DFT results

oxygen interstitial near the interface between monoclinic ZrO2(001) and amorphous SiO2, 3.6 Å into the monoclinic ZrO2 from interface 1, bonded to 1 O + 3 Zr at charge +2, bonded to 3 Zr at charge -2 / TASK (remark: one site in one model; shallow levels aren't counted; includes a wider rearrangement of the stack; the defect moves or rebonds away from this site; its depth differs with its charge) / q_stable at EF = E_VBM of monoclinic ZrO2 2 e / charge state of lowest formation energy, Fermi level at the CBM of monoclinic ZrO2 -2 e